compound & system & method & remark & ΔE_seg for the most stable segregation site, bulk Cu substitutional reference (negative = attractive) [eV] \\
\hline
Ag at the Σ5 (310)[001] symmetric tilt grain boundary in fcc Cu & one solute atom per 0.81 nm² & RPBE & the same calculation in r2SCAN missed its lab check & -0.66 \\